triclinic ordered GeSe0.25S0.75 (P-1, No. 2), Te dopant on a S site, ordered alloy, site 2i, nearest neighbors Ge ×3, mean distance 2.43 Å, μ set to pure-element values / rev-vdW-DF2 with HSE06 band edges (remark: not converged with the cell's size; not checked against measurements) / E_form (EF at midgap) 0.78 eV / ground-state defect charge for EF − EV = Eg/2 0.00 e
Ga7AlAs8 (F-43m), interstitial Cr, an ordered alloy, with the pure elements as reservoirs / r2SCAN with HSE06 band edges (remark: a lower state may be missing; not checked against measurements) / E_form (EF at midgap) 1.88 eV / ground-state defect charge for EF − EV = Eg/2 1 e
InAl3P4 (P-43m), Si on P's site, an ordered alloy, with the pure elements as reservoirs / rev-vdW-DF2 with HSE06 band edges (remark: not checked against measurements) / E_form (EF at midgap) 2.07 eV / ground-state defect charge for EF − EV = Eg/2 -1 e
tetragonal ordered Mg0.5Zn0.5Se (P-4m2, No. 115), Cr dopant on a Mg site, ordered compound, μi set to the pure elements / HSE06 hybrid DFT (remark: a hybrid suits this metal reservoir poorly; not checked against measurements) / E_form (EF at midgap) 1.68 eV / ground-state defect charge for EF − EV = Eg/2 0.00 e / E_f(q = +1, EF = E_VBM) 0.92 eV / E_f(q = 0, EF = E_VBM) 1.68 eV / E_f(q = -1, EF = E_VBM) 4.24 eV
orthorhombic ordered Mg0.5Zn0.5O (Pmc2_1, No. 26), Mn dopant on a Mg site, ordered compound, μi set to the pure elements / rev-vdW-DF2 with HSE06 band edges (remark: not checked against measurements) / E_form (EF at midgap) 2.32 eV / ground-state defect charge for EF − EV = Eg/2 1 e
luzonite Ga3AlAs4 (P-43m), interstitial Ag, an ordered alloy, with the pure elements as reservoirs / HSE06 hybrid DFT (remark: a lower state may be missing; not checked against measurements) / E_form (EF at midgap) 2.03 eV / ground-state defect charge for EF − EV = Eg/2 1 e / E_f(q = +1, EF = E_VBM) 1.19 eV
rhombohedral MoS2, Br dopant on a S site, at the 3a Wyckoff position, CN = 3 (Mo), d_avg = 2.40 Å, Δμi = 0 for all exchanged species, referenced to the pure elements / rev-vdW-DF2 with HSE06 band edges (remark: not checked against measurements) / E_form (EF at midgap) 1.58 eV / ground-state defect charge for EF − EV = Eg/2 1 e
rhombohedral AlLaO3, F dopant on an O site, each chemical potential set to the energy per atom of the pure element / HSE06 hybrid DFT (remark: not checked against measurements) / E_form (EF at midgap) -0.79 eV / ground-state defect charge for EF − EV = Eg/2 1 e / E_f(q = +1, EF = E_VBM) -3.53 eV
1T-HfS2, Ag dopant on a Hf site, each chemical potential set to the energy per atom of the pure element / HSE06 hybrid DFT (remark: a lower state may be missing; a hybrid suits this metal reservoir poorly; not checked against measurements) / E_form (EF at midgap) 7.10 eV / ground-state defect charge for EF − EV = Eg/2 -2 e / E_f(q = -2, EF = E_VBM) 8.96 eV / E_f(q = -3, EF = E_VBM) 10.50 eV
rhombohedral FOY (R-3m, No. 166), interstitial Ni, each chemical potential set to the energy per atom of the pure element / rev-vdW-DF2 with HSE06 band edges (remark: a lower state may be missing; not checked against measurements) / E_form (EF at midgap) 3.86 eV / ground-state defect charge for EF − EV = Eg/2 1 e
Al4Sb3As (P-43m), interstitial K, an ordered alloy, with the pure elements as reservoirs / r2SCAN+rVV10 with HSE06 band edges (remark: a lower state may be missing; not checked against measurements) / E_form (EF at midgap) 1.10 eV / ground-state defect charge for EF − EV = Eg/2 1 e
trigonal Te, interstitial Ni, each chemical potential set to the energy per atom of the pure element / HSE06 hybrid DFT (remark: an unsure finite-size correction; a lower state may be missing; a hybrid suits this metal reservoir poorly; not checked against measurements) / E_form (EF at midgap) 0.29 eV
YAG (Al5O12Y3) (Ia-3d, No. 230), Ca dopant on an Y site, each chemical potential set to the energy per atom of the pure element / r2SCAN with HSE06 band edges (remark: not checked against measurements) / E_form (EF at midgap) 2.47 eV / ground-state defect charge for EF − EV = Eg/2 -1 e
Ga3AlP4 (P-43m), Be on Ga's site, an ordered alloy, with the pure elements as reservoirs / r2SCAN with HSE06 band edges (remark: not checked against measurements) / E_form (EF at midgap) 0.32 eV / ground-state defect charge for EF − EV = Eg/2 -1 e
rhombohedral BaO3Ti, Bi dopant on a Ba site, each chemical potential set to the energy per atom of the pure element / r2SCAN with HSE06 band edges (remark: not checked against measurements) / E_form (EF at midgap) 4.28 eV / ground-state defect charge for EF − EV = Eg/2 1 e
monoclinic BiSbTe3 (P2/m, No. 10), P dopant on a Bi site, ordered compound, μi set to the pure elements / r2SCAN+rVV10 with HSE06 band edges (remark: an unsure finite-size correction; not checked against measurements) / E_form (EF at midgap) 1.28 eV / ground-state defect charge for EF − EV = Eg/2 0.00 e